Simulation summary

r²SCAN+rVV10 predicts that a free-standing (-111) film of 6 cation layers cut from monoclinic (P21/c) HfO2 (bare, doped with 2 Lu for Hf and 1 O vacancy per 44 Å² cell, dopants in the second cation layer) (remark: not checked against measurements; the k-mesh can miss a band edge; 4f levels left out) has an IP (surface near the dopants) of 6.34 eV, a far-side ionization potential (IP) of 6.50 eV, a depth of the conduction band minimum below the vacuum level of the face near the dopants of 2.39 eV, a surface electron affinity on the side of the slab furthest from the dopant atoms of 2.56 eV and a theoretical bandgap (counting any surface states) of 3.95 eV. r²SCAN+rVV10 gives silicon (100)-(2×1) with a single hydrogen on each dimer atom, after 0.8 H per nm² are replaced by iodine (surface unit cell of 1.18 nm²) (remark: this method missed its lab check on level shifts) an energy of the highest occupied electronic state in the slab's upper half, with the vacuum level at zero of -5.41 eV and a CBM of the slab's upper half vs. vacuum of -3.97 eV. r²SCAN on r²SCAN+rVV10 geometries predicts that substitutional yttrium at the Hf site in the 180° polarization domain wall lying on (010) in Pca2_1 HfO₂ (with the tetragonal pattern reversed and the polar layers in register, which is locally Pbca, charge -1, defect at (0, 0, 0) of the non-polar parent's cell, one defect per 53 Å² of wall, wall moving with oxygen staying in its cation tetrahedron) (remark: not checked against measurements) has an activation energy for motion of an equal area of pristine domain wall of 2.063 eV. r²SCAN+rVV10//rev-vdW-DF2 predicts that C₆H₆* + O* → cyclo[CCHCHCHCHCH]* + OH* on the Mo(321) surface (remark: the same calculation in rev-vdW-DF2 missed its lab check) has a transition-state energy relative to the separately adsorbed reactants of 1.47 eV. r²SCAN+rVV10 gives Hf₀.₂₅Zr₀.₇₅O₂ (Pca2₁) (unstressed, disorder represented by a single Zr₂₄Hf₈O₆₄ quasirandom cell) (remark: not checked against measurements) a tr(ε∞)/3 of 4.98. RPBE predicts that Ti at the fcc Cu Σ13 (510)[001] symmetric tilt boundary (areal solute density 1/0.98 nm⁻²) (remark: the same calculation in r2SCAN missed its lab check) has an energy change on moving the solute from a substitutional site in bulk Cu to the most stable segregation site of -0.65 eV. DFT (r2SCAN) gives a Zn atom (bonded to 4 O; 2.98 Å from the defect) at interstitial H (charge -1; as a hydroxyl; nearest metals Zn at 2.0 Å, Zn at 2.2 Å, Zn at 2.6 Å, In at 2.6 Å and Zn at 2.7 Å) in amorphous ternary oxide containing indium and zinc in a mole ratio of 1 to 3 (remark: such values missed their lab check; a learned potential made the glass; it may ionize in a larger cell; metals trap two of the electrons, and in HSE06 such forms are almost never as stable as charge +1) a ⁶⁷Zn NMR quadrupolar coupling parameter C_Q of 32.8 MHz and an EFG asymmetry parameter η of 0.44. ωB97M-V//ωB97X-D3(BJ) gives the reaction ZnI₂(g) + e⁻ → ZnI⁺(g) + I⁻(g) + e⁻ (remark: not checked against measurements) a 0 K thermochemical threshold energy of 8.48 eV. ωB97M-V//r²SCAN+rVV10 predicts that the reaction SiCl4(g) → SiCl3* + Cl* (dissociative adsorption; SiCl3 goes to the C atom and Cl to the Si atom) at an atom of a step's edge and a top atom bonded to it (bare Si and bare C) on otherwise hydrogen-covered (000-1) face of 4H-SiC with bilayer steps (surface cell area 2.62 nm²) (remark: not checked against measurements) has an adsorption energy before reaction (negative if bound) of -0.52 eV and a reaction energy relative to the separated reactants of -3.60 eV. r²SCAN on r²SCAN+rVV10 geometries predicts that ferroelectric Pca21 Hf₀.₅Zr₀.₅O₂ with the Al_Hf–V_O pair at a head-to-tail 90° (011) domain wall (a twin that exchanges b and c, by the operation (a,c,b), cations ordered in planes that alternate along a, charge +1, defect at (0, 0, 0) and (0.25, -0.25, -0.25) of the non-polar parent's cell, 3-fold O site, one defect per 75 Å² of wall, wall moving with oxygen staying in its cation tetrahedron) (remark: not checked against measurements; the periodic cell distorts the wall's potential step; the wall slides freely from some places; only estimated from the clean wall's barrier; uncorrected for its images' field, which can attract the wall) has a highest overall energy barrier for domain-wall motion past the defect in the easier direction of 0.829 eV and an overall barrier to wall passage through the defect, higher-barrier direction of 0.829 eV. HSE06-D3//r²SCAN+rVV10 predicts that HNMe2 adsorbed on amorphous InGaZnO4 with 6.9 OH per nm² (intact molecule, surface coverage 0.86 nm^-2) (remark: not checked against measurements; one small patch, and a learned potential made the glass; the surface is metastable, as it has a lower form) has an E_ads (negative for stable adsorption) of -1.11 eV. PBEsol on r²SCAN geometries gives the model's only Ti atom bonded to three N in the electrode in a stack of m-phase HfO₂(001) film between TiN(111) contacts (remark: atoms' shifts narrowly missed their lab check; one small model of the interface) an initial-state Ti 2p CLS vs. the electrode-interior average of -0.48 eV. DFT (r2SCAN) gives an In atom (bonded to 5 O; to 6 O without the defect; 2.41 Å from the defect) at an O vacancy (charge +2; the missing O was bonded to 3 In and 2 Zn; nearest metals In at 2.0 Å, In at 2.4 Å, Zn at 2.5 Å, Zn at 2.7 Å and In at 2.7 Å) in amorphous ternary oxide containing indium and zinc in a mole ratio of 1 to 1 (remark: such values missed their lab check, which had only other elements; a learned potential made the glass) a ¹¹⁵In quadrupole coupling C_Q (eQV_zz/h) of -292 MHz and an EFG asymmetry parameter η of 0.16. ωB97M-V//r²SCAN+rVV10 with a CCSD(T) cluster correction predicts that the reaction O-SiMe2(NMe2)* + HCOOH → O-SiMe2(O2CH)* + HNMe2 (co-reactant's ligand exchange; following O-H* + SiMe2(NMe2)2 → O-SiMe2(NMe2)* + HNMe2; the grafted Si is bonded to one O of the surface) on α-cristobalite SiO2(101) with 4.9 single silanols per nm² (1.63 nm² cell) (remark: not checked against measurements) has an adsorption energy before reaction (negative if bound) of -0.28 eV, an E_rxn (separated products vs. separated reactants) of -0.48 eV, a reaction energy from separated reactants to adsorbed products, before desorption of -0.78 eV and a desorption energy of the volatile product of 0.30 eV. detailed balance with unit sticking on RPBE//rev-vdW-DF2 predicts that adsorbed Al(CH₃)Cl₂ on Ru(0001) (remark: the same calculation in rev-vdW-DF2 missed its lab check on binding energies; a bond is so stretched that an adsorbate may be little more than its pieces; some starts fell apart, so it may be short-lived) has a log10 of the desorption rate constant in s⁻¹ at 200 °C of 6.8, a log10 of the desorption rate constant in s⁻¹ at 300 °C of 8.5 and a log10 of the desorption rate constant in s⁻¹ at 400 °C of 9.6. PBEsol + Boltzmann transport with a constant relaxation time gives Ti2Cu in I4/mmm (r2SCAN structure) (remark: the same calculation in r2SCAN missed its lab check on Hall coefficients for a constant mean free path) an ordinary Hall coefficient R0 at 295 K in a weak field parallel to a (negative for electron-like carriers) of 5.93 ×10⁻¹⁰ m³/C, a RH (ordinary, B → 0, B ∥ c, T = 295 K, negative if electron-like) of 0.660 ×10⁻¹⁰ m³/C and a directional mean of the ordinary Hall coefficient for ωcτ ≪ 1 at 295 K (RH < 0 for electrons) of 4.18 ×10⁻¹⁰ m³/C. DFT (r2SCAN) gives a Zn atom (bonded to 5 O; 3.95 Å from the defect) at interstitial H (charge -1; as H on metal; nearest metals Ga at 1.6 Å, In at 2.5 Å, Zn at 3.3 Å, Zn at 3.3 Å and In at 3.3 Å) in amorphous In-Ga-Zn oxide (In:Ga:Zn = 2:2:1) (remark: such values missed their lab check; a learned potential made the glass; usually not the lowest form at this charge) a ⁶⁷Zn NMR quadrupolar coupling parameter C_Q of 8.0 MHz and an EFG asymmetry parameter η of 0.54. CCSD(T)//ωB97X-D3(BJ) predicts that the reaction W(O)H₂(g) + e⁻ → W(O)H⁺(g) + H⁻(g) + e⁻ (remark: not checked against measurements; some of this molecule's thresholds have a large triples correction) has a 0 K thermochemical threshold energy of 10.40 eV. DFT (PBEsol) gives the O interstitial in aluminum antimonide (q = -2) a nearest-neighbor O–Al distance (3 Al atoms) of 1.86 Å, a k_stretch(O–Al) for the 3 nearest Al atoms of 7.3 eV/Å², a nearest-neighbor O–Sb distance (3 Sb atoms) of 3.09 Å, a k_stretch(O–Sb) for the 3 nearest Sb atoms of 2.0 eV/Å², a distance between O and its 4th closest Al neighbour of 3.30 Å and a k_stretch(O–Al) for the 4th nearest Al of -0.4 eV/Å². HSE06 ΔSCF on r²SCAN geometries predicts that an O atom (neighbours Ga at 1.80 Å (which has 4 O), Zn at 1.95 Å (5 O), Ga at 2.10 Å (6 O); 2.88 Å from the defect) at interstitial H (charge -1; as H on metal; nearest metals In at 1.9 Å, In at 2.0 Å, Ga at 2.8 Å, Ga at 3.0 Å and In at 3.5 Å) in amorphous indium gallium zinc oxide with an atomic ratio of In:Ga:Zn = 3:2:1 (remark: not checked against measurements; a learned potential made the glass; the structure isn't a minimum in HSE06; usually not the lowest form at this charge; without the cell's charged background, about 0.2 eV higher per unit of positive charge) has an O 1s XPS binding energy shift vs. the mean over O atoms in the defect-free film of 0.02 eV. ωB97M-V//ωB97X-D3(BJ) gives the gas-phase dissociative electron attachment e⁻ + TiCp(NMe2)3 → TiCp(NMe2)2 + NMe2⁻ (remark: not checked against measurements) a 0 K thermochemical threshold energy of 2.14 eV. r²SCAN+rVV10 gives AlMe2(OiPr) adsorbed on amorphous Si3N4 with 4.3 NH2 and 4.3 NH per nm² (intact molecule, surface coverage 0.86 nm^-2) (remark: one small patch, and a learned potential made the glass; the surface is metastable, as it has a lower form) a shortest bond length between an Al atom of the adsorbate and an N atom of the surface of 2.02 Å, a N-H(surf)···O hydrogen bond length (shortest, H···O) of 2.04 Å, a maximum adsorption-induced Al–O bond length change of 0.068 Å and a maximum adsorption-induced Al–C bond length change of 0.029 Å. LC-ωPBE-D3(BJ)/SMD//B3LYP-D4 gives the aqueous cleavage of the Ge-Sn bond of GeF3-SnH3 (a cluster model of GeSn) by OH⁻ (3 further explicit waters, etchant at 1 mol/L, associative path) (remark: this method missed its lab check; the change with temperature is unreliable) a lg(k/s⁻¹) per bond from Eyring theory at 80 °C and c(etchant) = 1 mol/L of -4.9. r²SCAN+rVV10//rev-vdW-DF2 gives AlCl* on Al-terminated Al₃Ta(110) (remark: the same calculation in rev-vdW-DF2 missed its lab check; some starts fell apart, so it may be short-lived) an adsorption energy (negative values indicate binding) of -1.86 eV and a formation energy relative to Al(s), HCl(g) and H₂(g) of -1.09 eV. ωB97M-V//ωB97X-D3(BJ) gives gaseous PCl2(NHMe) (name: dichloro(methylamino)phosphine) a positive-ion energy change on relaxing from the neutral's geometry of -1.03 eV. RPBE//rev-vdW-DF2 predicts that SiI₂N(CH₃)₂(ads) → N(CH₃)₂(ads) + SiI₂(ads) on hexagonal MoSi₂(10-11) (Si termination) (remark: not checked against measurements; the surface itself rearranges) has a reaction energy for separately adsorbed reactants and products of -0.49 eV. scalar-relativistic r²SCAN predicts that a single gas-phase pair of neutral O and Ca atoms (lowest-energy state found, μ > 0 for Ca(δ+) polarity) has an electric dipole moment at an internuclear distance of 0.8 Å of -0.11 D, an electric dipole moment at an internuclear distance of 0.9 Å of 0.49 D, an electric dipole moment at an internuclear distance of 1 Å of 0.91 D, an electric dipole moment at an internuclear distance of 1.1 Å of 1.28 D, an electric dipole moment at an internuclear distance of 1.2 Å of 1.99 D and an electric dipole moment at an internuclear distance of 1.3 Å of 3.25 D. DFT (r2SCAN) predicts that an O atom (bonded to 3 In; to 3 In and 1 Zn without the defect; 2.49 Å from the defect) at an O vacancy (charge +2; the missing O was bonded to 2 In and 1 Ga; nearest metals Ga at 1.9 Å, In at 2.2 Å, In at 2.2 Å, In at 3.4 Å and In at 3.8 Å) in amorphous indium gallium zinc oxide with an atomic ratio of In:Ga:Zn = 3:1:1 (remark: not checked against measurements; a learned potential made the glass; includes a lasting rearrangement of the glass; without the cell's charged background, about 0.2 eV higher per unit of positive charge; with the core hole its sign may differ) has an O 1s XPS binding energy shift (initial-state approximation) referenced to the mean of all O sites in the defect-free film of -0.29 eV and an initial-state O 1s core-level binding energy shift relative to the same atom in the defect-free structure of 0.13 eV. PBE0-D3(BJ) on r²SCAN+rVV10 geometries gives the reaction La-O + H2O → La-OH + H-O of one molecule with one La-O bond in LaAlO₃ in the amorphous state (single typical site, bond length 2.5 Å, first shell of target La: 8 O, of leaving O: 1 Al and 3 La, angles to the bond at O: 92°, 98°, 104°) (remark: a learned potential made the glass; the attacked bond doesn't fully break; a higher saddle may lie on the way) a theoretical Γ-point band gap of the cell at the transition state of 5.94 eV. transition-state theory with Eckart tunneling on PW6B95-D3(BJ)//ωB97X-D3(BJ) gives the protolytic elimination of HF from InF₃ + HCOOH to form In(HCOO)F₂ in the gas phase (remark: the same calculation in ωB97M-V missed its lab check on rates; in ωB97M-V at 300 °C it's limited by collisions, so only an upper bound; overstated, as the saddle lies below the reactants) a log10 rate constant (cm3 molecule-1 s-1, 100 °C, high-P limit) of -9.4, a log10 rate constant (cm3 molecule-1 s-1, 200 °C, high-P limit) of -9.4, a log10 rate constant (cm3 molecule-1 s-1, 300 °C, high-P limit) of -9.3 and a log10 rate constant (cm3 molecule-1 s-1, 400 °C, high-P limit) of -9.3. optB88-vdW//r²SCAN+rVV10 gives the reaction OH* + EtOH → OEt* + H2O (EtOH = ethanol) on m-ZrO₂(-111) hydroxylated with 4.5 bridging OH nm⁻² (1.33 nm² surface unit cell) (remark: not checked against measurements) a reaction energy with the products still adsorbed, referenced to the separated reactants of -1.39 eV, a reaction energy including product desorption, relative to the separated reactants of -0.17 eV and a ΔE_des (gaseous product) of 1.22 eV. ωB97M-V/C-PCM//B3LYP-D4 predicts that Si–Si bond cleavage in the silicon cluster model Si(SiH₃)(OH)₂-SiH₃ by aqueous HO₂⁻ with the O–O bond left intact (3 extra explicit H2O, [etchant] = 1 M, associative pathway) (remark: this method missed its lab check) has a reactant-complex free energy at 25 °C, referenced to the free reactants of -20.2 kJ/mol, a Gibbs free energy of the first transition state (Si-O bond formation) relative to the separated reactants at 25 °C of 8.2 kJ/mol, a free energy of the adduct intermediate relative to the isolated reactants at 25 °C of -16.9 kJ/mol, a relative Gibbs free energy of transition state 2 at 25 °C (Si–Si bond cleavage and H transfer, separated reactants taken as zero) of 2.2 kJ/mol and a Gibbs free energy change from the separated reactants to the product complex at 25 °C of -116.2 kJ/mol.